Simulation summary

gaseous S(NHMe)(NEtMe)⁺ (doublet, cation of: (ethylmethylamido)(methylamido)sulfur) was studied in ωB97X-D3(BJ), where its shortest distance from the central sulfur atom to a ligand nitrogen atom equals 1.616 Å, its maximum S–N distance (central atom to ligand) equals 1.647 Å and its angle between two S–N bonds equals 105 °.